Computed values

| compound | space group | method | remark | volume [Å³ per atom] |
|---|---|---|---|---|
| Fe2BaSe4 | No. 87 | r2SCAN | not the ground state | 25.3 |